Computed values

LDA predicts that monoclinic magnesium zinc cadmium telluride MgZnCd2Te4 in Pm, no. 6 has a calculated band gap of 1.04 eV.

evGW0@r2SCAN predicts that monoclinic barium copper nickel oxide Ba2CuNiO4 in C2/m, no. 12 (-3% biaxial strain parallel to (001)) has a calculated band gap of 2.17 eV.